When potassium at the barium position in Ba5Pt2O9 in P321 (2d site at (1/3, 2/3, 0.25)) is calculated with r²SCAN with HSE06 band edges (remark: further charges may be stable; Its formation energy is below zero at every Fermi level, so either the crystal takes up this defect in bulk, or a competing phase that would limit it isn't listed), the full width at half maximum of the emission band at room temperature for electron capture at charge 0 is 0.51 eV.

When a (100)-oriented BiS2 surface in P2_1 (Bi termination above S) is calculated with r²SCAN+rVV10, the mean of the two principal surface stresses (tension positive) is 0.3 N/m.

We ran HSE on a missing silicon atom in Mg2SnSiAs4 in I-4 and found that its (+2/+1) CTL above the VBM is 0.31 eV, its (+2/+1) CTL below the CBM is 1.58 eV, its (+1/0) CTL above the VBM is 0.33 eV, its donor ionization energy (+1/0) is 1.56 eV, its (0/-2) CTL above the VBM is 1.60 eV and its (0/-2) CTL below the CBM is 0.30 eV.

When tetragonal Mg2TiO4 is calculated with r²SCAN, the distance between the nearest titanium and oxygen atoms is 1.89 Å and the distance between the nearest magnesium and oxygen atoms is 1.98 Å.